First-principles data

Formula, System, Theory, Remark, Shift of the valence band edge on doping (aligned at the host's cores) [eV], Spectral weight kept by the valence band edge [%], Share of the valence band edge on Sb [%], Shift of the conduction band edge on doping (aligned at the host's cores) [eV], Spectral weight kept by the conduction band edge [%], Share of the conduction band edge on Sb [%]
rutile-phase GeO₂ (space group P42/mnm) with 4.17% of the Ge atoms replaced by Sb (1.5×10²¹ cm⁻³), "neutral dopants arranged periodically, fixed undoped r2SCAN cell, without spin-orbit interaction", LAK on r²SCAN geometries, not checked against measurements, -0.072, 99, 0.0, -0.116, 99, 5.8